Crystal, Symmetry, System, Method, Formation energy from the elements [eV atom⁻¹], experiment
Cu2ZrSe3, C2/m, -, DFT (r2SCAN), -0.89, -
Ba2Y2O5, C2/m, -, r2SCANh, -3.36, -
Mg2In2Te2Se3, P-3m1, -, r2SCAN+rVV10, -0.91, -
Co7InN2, Fm-3m, -, DFT (r2SCAN), 0.06, -
Zr6CN, P-31c, -, DFT (LDA), -0.76, -
TaSe5, Cmcm, -, r2SCAN+rVV10, -0.43, -
La5Mo2O12, C2, -, r2SCAN+U, -3.28, -
UIr2Ge2, P4/nmm, -, DFT (r2SCAN), -0.65, -
CuScSeS, P3m1, -, r2SCAN+rVV10, -1.39, -
Sc4NiTe, Pnma, -, DFT (r2SCAN), -0.63, -
Fe6Co, R-3m, -, r2SCAN+rVV10, -0.07, -
ZnWF6, R-3, -, DFT (r2SCAN), -2.58, -
vanadium(II) oxide, Pmmn, -, DFT (r2SCAN), -2.23, "VO (face-centred cubic, Fm-3m): formation enthalpy = -431.8 kJ/mol (298 K)"
ZnMo2Re2S8, Imm2, -, r2SCAN+rVV10, -0.85, -
Mn16TeO31, Cm, -, r2SCAN+U, -1.74, -
CaNi4Sb2, I4/mcm, -, DFT (r2SCAN), -0.38, -
ErBiCl6, C2, -, r2SCAN+rVV10, -1.95, -
Ca7Sb3O2, I4/mmm, -, DFT (r2SCAN), -1.85, -
La2O2Te, I4/mmm, -, DFT (r2SCAN), -3.30, -
Fe4(P4O13)(PO4)(P2O7), P-1, -, r2SCAN+U, -2.20, -
VTe4, P4/mcc, -, r2SCAN+rVV10, -0.24, -
Cu5Sn2Te7, C2, -, r2SCAN+rVV10, -0.16, -
ordered Hg0.2Cd0.8Te, R3m, -, DFT (r2SCAN), -0.49, -
Sc2OsSn, Fm-3m, -, r2SCAN+rVV10, -0.48, -
antifluorite sodium monoxide, -, no spin, DFT (r2SCAN), -1.36, "Na2O (anti-fluorite, Fm-3m): formation enthalpy = -99.4 kcal/mol (298 K)"
PaSc3, P-6m2, -, DFT (r2SCAN), 0.04, -
PrFe4B4, P42/n, -, DFT (r2SCAN), -0.28, -
FeCo2, P-3m1, -, DFT (r2SCAN), -0.10, -
CuZr2S4, Fd-3m, -, DFT (r2SCAN), -1.55, -
TbNi9In2, P4/mbm, -, DFT (r2SCAN), -0.22, -
Ge7Si9, P1, -, r2SCAN+rVV10, 0.01, -
ruthenium tetraoxide, C2/c, -, r2SCAN+rVV10, -0.69, "formation enthalpy = -240 kJ/mol, or -0.497 eV/atom (monoclinic, 298 K)"